Relaxed structures from a DFT study of Si on Ga's site at the Ga core of the Frank partial of vacancy type in GaAs (F-43m)

They can include metastable forms and reference structures, such as a clean host or a free molecule. Learned potentials proposed many of the starting structures, and made any amorphous part.

The defect in the dipole's cell (As308Ga307Si, charge +1), relaxed in r2SCAN:
616
Lattice="21.3215 -21.2769 -1.8854 20.0624 21.2769 1.9412 0 0 16.0337" pbc="T T T"
As 23.968 -11.877 0.049
Ga 26.287 -11.044 0.028
As 26.29 -8.585 0.032
Ga 28.537 -7.619 0.008
As 33.069 -7.455 0.032
Ga 7.866 -6.641 0.043
As 28.511 -5.208 0.023
Ga 24.006 -4.556 0.041
As 7.916 -4.172 0.031
Ga 30.558 -3.891 0.032
As 35.279 -3.735 0.05
Ga 10.28 -3.618 -0.032
Ga 3.353 -2.959 0.03
As 24.098 -2.116 0.045
Ga 26.359 -1.247 -0.003
As 3.497 -0.474 0.042
As 37.708 -0.356 0.048
As 19.106 -18.344 0.09
Ga 21.494 -17.582 0.093
As 21.583 -15.119 0.072
Ga 23.94 -14.341 0.059
Ga 16.949 -14.1 0.076
As 17.002 -11.635 0.07
Ga 19.347 -10.95 0.064
Ga 12.433 -10.401 0.078
As 19.379 -8.499 0.062
As 12.448 -7.947 0.089
Ga 21.7 -7.758 0.052
Ga 14.816 -7.389 0.059
Ga 35.273 -6.263 0.051
As 21.706 -5.31 0.053
As 14.85 -4.957 0.06
Ga 17.195 -4.327 0.066
Ga 37.639 -2.852 0.055
As 17.251 -1.908 0.088
Ga 29.552 -1.704 0.051
Ga 19.564 -1.173 0.07
Ga 12.705 -0.595 0.093
Ga 14.96 2.12 0.216
As 12.607 1.737 0.868
Ga 9.469 7.568 1.786
As 7.359 6.183 1.938
As 14.09 7.657 1.924
As 9.531 10.028 1.876
As 16.305 11.027 1.95
Ga 11.683 11.332 1.912
Ga 27.458 -14.292 2.034
As 27.472 -11.789 2.04
Ga 29.684 -10.623 2.015
As 29.759 -8.158 2.032
Ga 25.15 -7.771 2.039
Ga 31.891 -6.787 2.04
As 25.149 -5.317 2.041
Ga 27.401 -4.376 2.016
As 31.889 -4.273 2.04
As 4.506 -3.837 2.032
Ga 6.895 -3.167 2.034
Ga 34.056 -2.934 2.047
As 27.717 -1.935 2.013
As 7.173 -0.654 2.023
As 34.063 -0.304 2.039
Ga 4.813 0.315 2.021
Ga 31.878 1.002 2.033
Ga 25.268 1.967 2.035
As 4.969 2.817 2.01
As 32.161 3.481 2.023
Ga 7.376 3.605 2.018
Ga 34.548 4.035 2.024
As 25.306 4.366 2.033
As 18.534 4.525 2.043
Ga 27.652 4.938 2.032
Ga 20.815 5.311 2.036
As 34.653 6.521 2.012
As 27.728 7.366 2.008
As 20.843 7.746 1.992
Ga 30.109 7.869 2.009
Ga 23.16 8.471 1.992
Ga 16.333 8.586 1.963
As 30.126 10.324 1.999
As 23.19 10.915 1.978
Ga 25.527 11.603 1.988
Ga 18.61 11.867 1.964
As 25.563 14.05 1.977
As 18.636 14.322 1.955
Ga 20.977 15.101 1.966
As 21.045 17.561 1.958
As 22.68 -18.409 2.102
Ga 17.941 -17.49 2.094
As 25.118 -15.149 2.067
As 18.064 -15.012 2.08
Ga 20.425 -14.279 2.077
As 20.479 -11.815 2.067
As 13.549 -11.333 2.071
Ga 22.815 -11.048 2.056
Ga 15.902 -10.715 2.074
As 22.84 -8.588 2.053
As 15.923 -8.265 2.074
As 8.96 -7.565 2.054
Ga 18.27 -7.624 2.067
Ga 11.31 -6.961 2.064
As 18.294 -5.187 2.071
As 11.326 -4.478 2.069
Ga 20.607 -4.459 2.061
Ga 13.735 -4.113 2.066
As 20.687 -2.021 2.064
As 13.711 -1.718 2.074
Ga 22.99 -1.258 2.055
Ga 16.087 -1.074 2.08
Ga 38.951 0.453 2.051
As 22.98 1.172 2.054
As 16.267 1.317 2.087
Ga 18.534 2.096 2.057
Ga 13.992 5.264 2.127
As 11.569 4.746 2.538
As 12.752 1.499 3.384
As 10.847 6.885 3.662
Ga 12.894 8.281 3.906
As 12.889 10.714 3.924
As 15.147 14.25 3.944
As 17.502 17.597 3.948
As 19.968 20.873 3.948
Ga 26.274 -11.042 4.044
As 26.281 -8.58 4.046
As 12.449 -7.935 4.045
Ga 28.509 -7.575 4.025
As 33.072 -7.464 4.044
As 28.489 -5.172 4.032
Ga 24.01 -4.551 4.049
Ga 30.549 -3.879 4.036
As 35.278 -3.735 4.05
Ga 3.354 -2.962 4.028
Ga 29.55 -1.687 4.028
Ga 26.367 -1.23 4.045
As 3.501 -0.478 4
Ga 1.162 0.394 3.996
As 30.538 0.509 4.041
Ga 35.36 0.519 4.036
As 26.402 1.152 4.032
Ga 15.047 2.113 4.024
As 8.556 2.612 4.046
As 35.619 3.049 4.032
Ga 3.749 3.649 3.996
As 28.741 4.122 4.048
As 21.912 4.455 4.039
Ga 31.13 4.487 4.039
Ga 17.427 5.349 4.046
As 31.215 6.943 4.018
Ga 33.58 7.485 4.02
As 24.273 7.625 4.002
As 17.437 7.781 3.986
Ga 26.612 8.282 3.99
Ga 19.731 8.589 3.999
As 26.644 10.713 3.986
As 19.747 11.035 3.974
Ga 29.018 11.254 4
Ga 15.128 11.772 3.952
Ga 22.075 11.792 3.981
As 22.121 14.249 3.971
Ga 24.474 14.967 3.982
Ga 17.465 15.128 3.956
Ga 19.872 18.396 3.958
As 19.108 -18.345 4.102
Ga 21.495 -17.585 4.106
As 21.581 -15.121 4.085
Ga 23.937 -14.344 4.074
Ga 16.948 -14.105 4.082
As 23.961 -11.878 4.063
As 17.002 -11.641 4.075
Ga 19.348 -10.952 4.072
Ga 12.44 -10.388 4.06
As 19.38 -8.502 4.069
Ga 21.702 -7.76 4.059
Ga 14.814 -7.369 4.084
Ga 7.859 -6.635 4.059
Ga 35.274 -6.263 4.057
As 21.71 -5.314 4.061
As 14.839 -4.933 4.093
Ga 17.188 -4.326 4.076
As 7.902 -4.163 4.063
Ga 37.638 -2.851 4.063
As 24.106 -2.115 4.055
As 17.247 -1.907 4.066
Ga 19.558 -1.168 4.058
Ga 12.71 -0.786 4.134
As 37.707 -0.354 4.053
Ga 8.248 0.111 4.148
As 19.561 1.263 4.092
Ga 21.854 2.023 4.06
As 15.169 4.506 4.087
Ga 24.215 5.2 4.052
Ga 10.27 -3.641 4.176
Ga 11.03 3.091 4.252
As 10.354 -1.222 4.816
Ga 28.614 1.832 4.799
Ga 9.555 7.328 5.787
As 9.595 9.88 5.833
As 7.347 6.146 5.901
As 13.992 7.525 5.939
Ga 11.682 11.313 5.926
Ga 27.492 -14.312 6.047
As 27.487 -11.804 6.036
Ga 29.712 -10.662 5.957
As 29.767 -8.179 6.004
Ga 31.885 -6.778 6.038
Ga 27.404 -4.374 6.046
As 31.881 -4.259 6.046
As 4.47 -3.852 6.042
As 27.745 -1.944 6.045
As 34.128 -0.333 6.049
Ga 4.666 0.336 6.03
Ga 31.943 0.882 6.039
Ga 25.226 1.921 6.04
As 4.952 2.819 5.999
As 32.158 3.419 6.03
Ga 7.376 3.598 6.018
Ga 34.533 4.027 6.034
As 25.347 4.346 6.029
Ga 27.675 5.072 6.025
Ga 20.802 5.298 6.042
As 34.652 6.513 6.026
As 27.714 7.465 6.012
As 20.856 7.737 5.998
Ga 30.111 7.891 6.015
Ga 16.246 8.517 5.98
Ga 23.166 8.485 6.003
As 30.135 10.341 6.007
As 23.19 10.923 5.989
As 16.281 10.98 5.962
Ga 25.533 11.587 5.997
Ga 18.59 11.844 5.975
As 25.563 14.039 5.99
As 18.627 14.305 5.963
Ga 20.97 15.091 5.972
As 21.043 17.554 5.962
As 22.691 -18.408 6.114
Ga 17.938 -17.489 6.102
As 25.136 -15.15 6.075
As 18.061 -15.01 6.09
Ga 20.421 -14.278 6.086
As 20.477 -11.814 6.077
As 13.538 -11.313 6.077
Ga 22.811 -11.045 6.067
Ga 15.9 -10.729 6.079
As 22.839 -8.586 6.064
As 15.924 -8.285 6.076
Ga 25.146 -7.765 6.051
As 8.974 -7.572 6.061
Ga 18.268 -7.63 6.074
Ga 11.359 -7.091 6.077
As 25.15 -5.313 6.054
As 18.29 -5.194 6.077
As 11.411 -4.663 6.084
Ga 20.602 -4.464 6.065
Ga 13.746 -4.011 6.1
Ga 6.837 -3.169 6.064
Ga 34.069 -2.947 6.054
As 20.661 -2.028 6.067
As 13.857 -1.567 6.142
Ga 22.97 -1.262 6.055
Ga 16.205 -1.034 6.087
As 6.925 -0.638 6.084
Ga 38.959 0.452 6.059
As 22.951 1.166 6.05
As 16.058 1.369 6.133
Ga 18.385 2.112 6.079
As 18.505 4.537 6.07
Ga 13.895 5.076 6.074
As 12.11 3.429 6.388
As 10.384 -1.187 7.343
Ga 28.615 1.834 7.274
As 10.703 6.864 7.842
Ga 12.827 8.203 7.935
As 12.872 10.665 7.934
Ga 26.287 -11.042 8.045
As 26.29 -8.583 8.049
Ga 28.533 -7.608 8.026
As 33.067 -7.452 8.046
As 28.502 -5.195 8.045
As 7.916 -4.172 8.049
Ga 10.279 -3.617 7.985
Ga 3.353 -2.958 8.047
Ga 29.551 -1.69 8.039
Ga 26.364 -1.225 8.039
Ga 8.334 0.207 7.964
Ga 1.16 0.396 8.035
As 30.536 0.509 8.035
As 26.403 1.156 8.048
Ga 21.857 2.021 8.044
As 8.586 2.821 8.046
As 35.619 3.046 8.039
Ga 3.77 3.65 8.005
As 28.74 4.128 8.008
As 21.92 4.452 8.038
Ga 31.131 4.489 8.017
Ga 24.22 5.198 8.007
As 31.214 6.944 8.017
Ga 33.576 7.499 8.024
As 24.271 7.624 8.013
As 17.445 7.781 7.982
Ga 26.61 8.279 8.031
Ga 19.737 8.587 7.991
As 26.64 10.709 8.012
As 19.748 11.032 7.981
Ga 29.012 11.251 8.01
Ga 15.108 11.758 7.956
Ga 22.074 11.788 7.993
As 15.141 14.244 7.951
As 22.112 14.242 7.982
Ga 24.461 14.956 7.988
Ga 17.462 15.127 7.963
As 17.503 17.598 7.955
Ga 19.878 18.399 7.965
As 19.993 20.877 7.956
As 19.106 -18.344 8.108
Ga 21.494 -17.581 8.11
As 21.583 -15.118 8.089
Ga 23.94 -14.34 8.076
Ga 16.949 -14.101 8.094
As 23.968 -11.876 8.066
As 17.001 -11.636 8.087
Ga 19.347 -10.951 8.081
Ga 12.432 -10.402 8.094
As 19.378 -8.501 8.079
As 12.446 -7.948 8.106
Ga 21.7 -7.759 8.069
Ga 14.814 -7.39 8.076
Ga 7.866 -6.641 8.06
Ga 35.272 -6.261 8.067
As 21.707 -5.312 8.069
As 14.847 -4.959 8.078
Ga 24.006 -4.549 8.057
Ga 17.192 -4.33 8.083
Ga 30.55 -3.882 8.056
As 35.278 -3.734 8.066
Ga 37.638 -2.852 8.072
As 24.104 -2.113 8.053
As 17.247 -1.911 8.105
Ga 19.558 -1.174 8.082
Ga 12.706 -0.596 8.112
As 3.496 -0.473 8.059
As 37.708 -0.355 8.066
Ga 35.361 0.517 8.062
As 19.567 1.257 8.052
As 15.111 4.522 8.118
Ga 17.383 5.352 8.079
Ga 14.964 2.119 8.236
Ga 10.728 4.357 8.159
As 12.61 1.736 8.888
Ga 9.469 7.57 9.801
As 14.09 7.656 9.94
As 9.53 10.031 9.89
Ga 11.682 11.335 9.927
Ga 29.684 -10.624 10.03
As 29.759 -8.159 10.046
As 4.505 -3.837 10.049
As 7.173 -0.654 10.04
Ga 4.813 0.316 10.038
Ga 31.878 1.001 10.044
Ga 25.267 1.966 10.046
As 4.969 2.817 10.027
As 32.161 3.481 10.036
Ga 7.376 3.606 10.034
Ga 34.548 4.035 10.04
As 25.306 4.365 10.03
Ga 27.651 4.936 10.025
Ga 20.815 5.311 10.033
As 7.359 6.183 9.954
As 34.653 6.52 10.03
As 27.728 7.365 10.019
As 20.843 7.746 10.01
Ga 30.108 7.868 10.023
Ga 23.16 8.471 10.017
Ga 16.333 8.586 9.978
As 30.125 10.323 10.015
As 23.19 10.915 10.003
As 16.305 11.027 9.966
Ga 25.527 11.603 10.006
Ga 18.61 11.867 9.98
As 25.563 14.049 9.996
As 18.636 14.322 9.972
Ga 20.977 15.102 9.983
As 21.044 17.561 9.975
As 22.68 -18.409 10.119
Ga 17.94 -17.491 10.111
As 25.118 -15.15 10.083
As 18.064 -15.012 10.098
Ga 20.425 -14.279 10.095
Ga 27.458 -14.292 10.051
As 20.479 -11.815 10.085
As 27.473 -11.789 10.056
As 13.547 -11.336 10.088
Ga 22.815 -11.048 10.073
Ga 15.9 -10.717 10.091
As 22.84 -8.588 10.07
As 15.922 -8.267 10.091
Ga 25.149 -7.772 10.057
As 8.959 -7.569 10.072
Ga 18.268 -7.625 10.084
Ga 11.308 -6.965 10.081
Ga 31.891 -6.787 10.056
As 25.149 -5.318 10.058
As 18.293 -5.188 10.087
As 11.325 -4.481 10.087
Ga 20.606 -4.459 10.075
Ga 27.401 -4.377 10.053
As 31.889 -4.274 10.057
Ga 13.734 -4.115 10.083
Ga 6.894 -3.168 10.051
Ga 34.056 -2.934 10.064
As 20.687 -2.021 10.075
As 27.716 -1.935 10.065
As 13.711 -1.719 10.092
Ga 22.99 -1.258 10.057
Ga 16.087 -1.075 10.098
As 34.063 -0.304 10.059
Ga 38.951 0.453 10.068
As 22.979 1.171 10.051
As 16.267 1.316 10.114
Ga 18.534 2.096 10.083
As 18.534 4.524 10.061
Ga 13.992 5.263 10.144
As 11.569 4.747 10.553
As 12.75 1.499 11.404
As 10.847 6.885 11.677
Ga 12.893 8.281 11.921
As 12.888 10.714 11.938
Ga 28.513 -7.587 12.043
Ga 3.354 -2.962 12.045
Ga 29.552 -1.703 12.017
As 3.501 -0.478 12.017
Ga 1.162 0.394 12.013
Ga 21.871 2.037 12.045
Ga 15.045 2.114 12.045
As 35.618 3.048 12.049
Ga 3.749 3.649 12.013
As 28.743 4.115 12.044
Ga 24.208 5.175 12.039
As 31.211 6.938 12.033
Ga 33.578 7.482 12.037
As 24.278 7.605 12.028
As 17.434 7.782 12.003
Ga 26.613 8.272 12.003
Ga 19.729 8.59 12.013
As 26.642 10.704 12.005
As 19.746 11.036 11.992
Ga 29.016 11.248 12.017
Ga 15.128 11.773 11.968
Ga 22.074 11.794 12
As 22.12 14.25 11.99
As 15.146 14.25 11.959
Ga 24.473 14.967 12
Ga 17.465 15.129 11.973
As 17.501 17.598 11.965
Ga 19.871 18.397 11.974
As 19.968 20.874 11.966
As 19.108 -18.345 12.119
Ga 21.495 -17.585 12.124
As 21.581 -15.122 12.102
Ga 23.937 -14.345 12.091
Ga 16.947 -14.107 12.099
As 23.961 -11.879 12.08
As 17.001 -11.642 12.092
Ga 19.347 -10.952 12.089
Ga 26.274 -11.044 12.061
Ga 12.434 -10.396 12.077
As 26.282 -8.583 12.063
As 19.38 -8.501 12.086
As 12.446 -7.941 12.062
Ga 21.702 -7.76 12.077
As 33.074 -7.468 12.058
Ga 14.812 -7.372 12.101
Ga 7.858 -6.638 12.076
Ga 35.274 -6.264 12.074
As 21.71 -5.312 12.077
As 28.498 -5.186 12.054
As 14.839 -4.934 12.111
Ga 24.01 -4.558 12.065
Ga 17.19 -4.326 12.093
As 7.901 -4.165 12.08
Ga 30.557 -3.889 12.06
As 35.279 -3.736 12.066
Ga 37.638 -2.851 12.079
As 24.1 -2.118 12.063
As 17.251 -1.905 12.084
Ga 26.362 -1.252 12.088
Ga 19.563 -1.168 12.07
As 37.707 -0.354 12.071
As 30.526 0.5 12.052
Ga 35.358 0.518 12.054
As 26.364 1.164 12.114
As 19.58 1.263 12.118
As 8.555 2.612 12.062
As 15.168 4.506 12.104
As 21.903 4.461 12.051
Ga 31.136 4.483 12.052
Ga 17.426 5.351 12.061
Ga 10.269 -3.643 12.193
Ga 12.71 -0.787 12.151
Ga 8.247 0.11 12.164
Ga 11.029 3.092 12.268
As 10.354 -1.224 12.832
Ga 28.625 1.84 12.824
Ga 9.556 7.326 13.803
As 9.596 9.877 13.848
As 7.347 6.145 13.917
Ga 11.683 11.31 13.941
Ga 29.714 -10.669 13.974
As 29.772 -8.189 14.021
Ga 4.666 0.336 14.047
As 4.952 2.818 14.016
As 32.155 3.413 14.047
Ga 7.376 3.597 14.034
As 25.341 4.287 14.047
Ga 27.702 5.036 14.043
As 34.65 6.51 14.043
As 27.697 7.436 14.029
As 13.99 7.526 13.955
As 20.853 7.739 14.015
Ga 30.101 7.874 14.032
Ga 16.244 8.518 13.997
Ga 23.165 8.478 14.02
As 30.126 10.327 14.024
As 23.189 10.917 14.006
As 16.279 10.981 13.978
Ga 25.532 11.583 14.013
Ga 18.588 11.844 13.992
As 25.562 14.035 14.007
As 18.626 14.306 13.98
Ga 20.969 15.093 13.989
As 21.042 17.556 13.979
As 22.692 -18.409 14.131
Ga 17.938 -17.49 14.118
As 25.136 -15.151 14.092
As 18.06 -15.01 14.106
Ga 20.421 -14.278 14.103
Ga 27.493 -14.314 14.064
As 20.477 -11.815 14.094
As 27.488 -11.806 14.053
As 13.537 -11.314 14.094
Ga 22.811 -11.046 14.084
Ga 15.9 -10.728 14.095
As 22.839 -8.587 14.081
As 15.927 -8.282 14.093
Ga 25.147 -7.769 14.068
As 8.973 -7.576 14.077
Ga 18.271 -7.625 14.091
Ga 11.358 -7.093 14.094
Ga 31.89 -6.788 14.055
As 25.15 -5.316 14.07
As 18.297 -5.186 14.093
As 11.411 -4.665 14.1
Ga 20.611 -4.453 14.082
Ga 27.408 -4.39 14.063
As 31.891 -4.272 14.063
Ga 13.746 -4.011 14.117
As 4.469 -3.852 14.058
Ga 6.836 -3.169 14.081
Ga 34.072 -2.951 14.071
As 20.674 -2.009 14.084
As 27.752 -1.96 14.063
Ga 22.995 -1.274 14.071
Ga 16.207 -1.033 14.104
As 6.925 -0.639 14.101
As 34.121 -0.335 14.065
Ga 38.959 0.451 14.076
Ga 31.931 0.875 14.056
As 22.996 1.189 14.066
Si 25.225 1.919 14.058
Ga 18.391 2.114 14.096
Ga 34.532 4.023 14.051
As 18.502 4.538 14.087
Ga 13.894 5.078 14.09
Ga 20.796 5.302 14.059
As 13.859 -1.567 14.158
As 16.063 1.37 14.15
As 12.108 3.432 14.403
Ga 28.625 1.843 15.284
As 10.384 -1.188 15.358
As 10.703 6.863 15.859
Ga 8.334 0.206 15.98
As 26.365 1.169 16
Ga 3.77 3.649 16.022
As 28.743 4.122 16.046
Ga 31.137 4.484 16.038
As 31.212 6.94 16.036
Ga 33.575 7.498 16.04
As 24.276 7.604 16.02
As 17.443 7.782 15.998
Ga 12.827 8.202 15.953
Ga 19.735 8.587 16.01
As 12.872 10.664 15.952
As 26.639 10.701 16.028
As 19.747 11.032 15.997
Ga 29.011 11.246 16.027
Ga 15.107 11.758 15.974
Ga 22.072 11.789 16.007
As 15.14 14.244 15.968
As 22.111 14.243 15.997
Ga 24.46 14.956 16.004
Ga 17.462 15.127 15.98
As 17.503 17.598 15.972
Ga 19.878 18.4 15.982
As 19.993 20.877 15.973
Ga 1.16 0.395 16.052
As 30.524 0.501 16.058
Ga 35.359 0.516 16.077
As 19.586 1.258 16.059
Ga 21.876 2.035 16.092
As 8.586 2.821 16.062
As 35.618 3.045 16.056
As 15.109 4.523 16.134
As 21.911 4.459 16.059
Ga 24.213 5.175 16.054
Ga 17.381 5.354 16.097
Ga 26.612 8.27 16.052
Ga 10.728 4.356 16.177
